{"formula": "Pt4Ni2CuAgAl8", "sg": "Imm2", "xc": "GGA-PBE", "mean nearest-neighbour (NN) distance of silver for a coordination number of 14 [Å]": 2.849}